First-principles data

Task: estimate the r²SCAN result for Ir2 Sn2 Sr1 (I4/mmm).
Answer: computed band gap 0.0 eV

Q: What does HSE06 give for B4 Cr1 Lu1 (Pbam)?
A: The computed band gap is 0.0 eV.

Q: What does HSE06 give for cinnabar HgTe?
A: The computed band gap is 1.0 eV.
In experiments on HgTe (phase not stated), the band gap is 0.0 eV (zero-gap material).

Task: estimate the r²SCAN result for Co1 Ni1 Y1 (Imma).
Answer: computed band gap 0.0 eV

Task: estimate the HSE06 result for Ba4 Bi2 O9 (P1̄).
Answer: computed band gap 2.2 eV

Q: What does HSE06 give for Hf1 K2 S2 Se1 (Cmcm)?
A: The computed band gap is 2.4 eV.

Q: What does HSE06 give for C₁₂H₁₁NO₂ (P1̄)?
A: The computed band gap is 3.3 eV.

Task: estimate the HSE06 result for N2 O11 Zr7 (P1).
Answer: computed band gap 4.5 eV

Task: estimate the HSE06 result for Se6 Tl3 U2 Y1 (C2/m).
Answer: computed band gap 1.4 eV

Q: What does HSE06 give for Ba2HgCdPb2 (P3m1)?
A: The computed band gap is 0.0 eV.

Task: estimate the HSE06 result for Cu1 Np1 Se2 (P2₁/c).
Answer: computed band gap 1.3 eV

Q: What does r²SCAN give for Hg1 O6 Pu1 Rb2 (C2/m)?
A: The computed band gap is 0.0 eV.

Q: What does HSE06 give for Sc3PSe2 (Immm)?
A: The computed band gap is 0.0 eV.

Task: estimate the HSE06 result for C₁₆H₁₅AgN₄O₃S (P1̄).
Answer: computed band gap 3.4 eV

Task: estimate the HSE06 result for Ir2 Sr1 (P6₃/mmc).
Answer: computed band gap 0.0 eV
Experimentally, Ir2 Sr1 (Laves, Fd-3m) has a band gap of 0 eV (a metal, no gap).

Q: What does r²SCAN+rVV10 give for Cl3 Re3 Te8 (P2₁2₁2)?
A: The computed band gap is 1.0 eV.